First-principles data

We ran DFT (r2SCAN) on hexagonal Sc6FeSn2 [P-62m] and found that its ωp is 1.73 eV, its root-mean-square Fermi velocity is 3.19 ×10⁵ m/s, its ρλ is 56.1 ×10⁻¹⁶ Ω m², its plasma frequency along the direction where it is lowest is 0.90 eV, its plasma frequency along the direction where it is highest is 2.72 eV and its ρ × λ (best axis) is 24.2 ×10⁻¹⁶ Ω m². When monoclinic RhPt5B3 [C2/m] is calculated with DFT (r2SCAN), the ωp is 4.54 eV, the root-mean-square Fermi velocity is 6.66 ×10⁵ m/s, the ρλ is 16.8 ×10⁻¹⁶ Ω m², the plasma frequency along the direction where it is lowest is 3.12 eV, the plasma frequency along the direction where it is highest is 5.22 eV and the ρ × λ (best axis) is 13.0 ×10⁻¹⁶ Ω m². When monoclinic Fe4ZnN [C2/c] is calculated with DFT (r2SCAN), the ωp is 2.74 eV, the root-mean-square Fermi velocity is 2.39 ×10⁵ m/s, the ρλ is 18.0 ×10⁻¹⁶ Ω m², the plasma frequency along the direction where it is lowest is 2.19 eV, the plasma frequency along the direction where it is highest is 3.00 eV and the ρ × λ (best axis) is 15.8 ×10⁻¹⁶ Ω m². We ran DFT (r2SCAN) on monoclinic Hf2RhAu [C2/m] and found that its ωp is 3.01 eV, its root-mean-square Fermi velocity is 3.55 ×10⁵ m/s, its ρλ is 21.3 ×10⁻¹⁶ Ω m², its plasma frequency along the direction where it is lowest is 2.14 eV, its plasma frequency along the direction where it is highest is 3.71 eV and its ρ × λ (best axis) is 15.0 ×10⁻¹⁶ Ω m². We ran DFT (r2SCAN) on Hf4Mn3Rh [P2/m] and found that its ωp is 2.49 eV, its root-mean-square Fermi velocity is 2.35 ×10⁵ m/s, its ρλ is 20.1 ×10⁻¹⁶ Ω m², its plasma frequency along the direction where it is lowest is 1.80 eV, its plasma frequency along the direction where it is highest is 3.36 eV and its ρ × λ (best axis) is 11.8 ×10⁻¹⁶ Ω m². When orthorhombic SrPdSn [Pnma] is calculated with DFT (r2SCAN), the ωp is 3.34 eV, the root-mean-square Fermi velocity is 5.34 ×10⁵ m/s, the ρλ is 24.7 ×10⁻¹⁶ Ω m², the plasma frequency along the direction where it is lowest is 2.93 eV, the plasma frequency along the direction where it is highest is 3.63 eV and the ρ × λ (best axis) is 20.7 ×10⁻¹⁶ Ω m². When Mg3Rh4As [I4/mmm] is calculated with DFT (r2SCAN), the ωp is 4.14 eV, the root-mean-square Fermi velocity is 6.74 ×10⁵ m/s, the ρλ is 21.5 ×10⁻¹⁶ Ω m², the plasma frequency along the direction where it is lowest is 3.89 eV, the plasma frequency along the direction where it is highest is 4.26 eV and the ρ × λ (best axis) is 20.2 ×10⁻¹⁶ Ω m². We ran DFT (r2SCAN) on hexagonal Ca2LaNi6Zn9 [P6/mmm] and found that its ωp is 4.13 eV, its root-mean-square Fermi velocity is 3.90 ×10⁵ m/s, its ρλ is 13.6 ×10⁻¹⁶ Ω m², its plasma frequency along the direction where it is lowest is 3.19 eV, its plasma frequency along the direction where it is highest is 5.55 eV and its ρ × λ (best axis) is 8.53 ×10⁻¹⁶ Ω m². We ran DFT (r2SCAN) on La3Ag3Ga [C2/m] and found that its ωp is 2.25 eV, its root-mean-square Fermi velocity is 2.46 ×10⁵ m/s, its ρλ is 26.1 ×10⁻¹⁶ Ω m², its plasma frequency along the direction where it is lowest is 1.80 eV, its plasma frequency along the direction where it is highest is 2.81 eV and its ρ × λ (best axis) is 17.8 ×10⁻¹⁶ Ω m². When tetragonal CaRu2SiP [I4mm] is calculated with DFT (r2SCAN), the ωp is 4.01 eV, the root-mean-square Fermi velocity is 4.29 ×10⁵ m/s, the ρλ is 14.3 ×10⁻¹⁶ Ω m², the plasma frequency along the direction where it is lowest is 3.90 eV, the plasma frequency along the direction where it is highest is 4.21 eV and the ρ × λ (best axis) is 12.1 ×10⁻¹⁶ Ω m². We ran DFT (r2SCAN) on cubic Ca4Rh7P6 [Im-3m] and found that its ωp is 1.91 eV, its root-mean-square Fermi velocity is 2.27 ×10⁵ m/s and its ρλ is 33.1 ×10⁻¹⁶ Ω m². We ran r2SCAN+rVV10 on monoclinic Rb2TlCdBr6 [P21/c] and found that its ωp is 1.62 eV, its root-mean-square Fermi velocity is 3.60 ×10⁵ m/s, its ρλ is 69.2 ×10⁻¹⁶ Ω m², its plasma frequency along the direction where it is lowest is 1.47 eV, its plasma frequency along the direction where it is highest is 1.69 eV and its ρ × λ (best axis) is 61.7 ×10⁻¹⁶ Ω m².